zircon-type ScVO4, Mg_Sc by the study of a defect (r²SCAN, against HSE06's band edges, with one trapped carrier's self-interaction removed) => defect formation energy at mid-gap under the most favorable growth conditions 1.07 eV
SrBi2O4 (C2/m), Co_Bi by the study of a defect (r²SCAN+rVV10, against HSE06's band edges) => defect formation energy at mid-gap under the most favorable growth conditions 1.24 eV
In4SnSe4 (Pa-3), Li_i by the study of a defect (r²SCAN, against HSE06's band edges) => defect formation energy at mid-gap under the most favorable growth conditions -0.22 eV, midgap interstitial formation energy E_form relative to the elemental phase -1.68 eV
ordered Sr0.75Ca0.25O (Pm-3m), Ca_i by the study of a defect (r²SCAN, against HSE06's band edges, with one trapped carrier's self-interaction removed) => defect formation energy at mid-gap under the most favorable growth conditions 2.21 eV, midgap interstitial formation energy E_form relative to the elemental phase 1.72 eV
NaLi2LaBi2 (P-3m1), Fe_i by the study of a defect (r²SCAN+rVV10, against HSE06's band edges) => defect formation energy at mid-gap under the most favorable growth conditions 2.25 eV, midgap interstitial formation energy E_form relative to the elemental phase 2.25 eV
Ge2As2Se5 (P-3m1), interstitial H by the study of a defect (r²SCAN+rVV10, against HSE06's band edges) => defect formation energy at mid-gap under the most favorable growth conditions 0.69 eV
ordered BeSnAs0.5P1.5 (C2), Zn_i by the study of a defect (r²SCAN, against HSE06's band edges) => defect formation energy at mid-gap under the most favorable growth conditions 2.87 eV, midgap interstitial formation energy E_form relative to the elemental phase 2.60 eV
ordered CdSe0.75S0.25 (Pmn21), Sn_Se by the study of a defect (r²SCAN+rVV10, against HSE06's band edges) => defect formation energy at mid-gap under the most favorable growth conditions 2.11 eV
SiSeS (P21/c), Ni_Si by the study of a defect (r²SCAN+rVV10, against HSE06's band edges) => defect formation energy at mid-gap under the most favorable growth conditions 1.72 eV
In4GeS4 (Pa-3), Zn on In's site by the study of a defect (r²SCAN, against HSE06's band edges, with one trapped carrier's self-interaction removed) => defect formation energy at mid-gap under the most favorable growth conditions 1.29 eV
Zn3BeO4 (I-42m), Cu on Zn's site by the study of a defect (r²SCAN, against HSE06's band edges) => defect formation energy at mid-gap under the most favorable growth conditions 0.45 eV
CaSnTeO6 (P312), Cu_i by the study of a defect (r²SCAN, against HSE06's band edges, with one trapped carrier's self-interaction removed) => defect formation energy at mid-gap under the most favorable growth conditions 1.07 eV, interstitial incorporation energy of copper from its elemental phase, with the Fermi level at the centre of the band gap 0.78 eV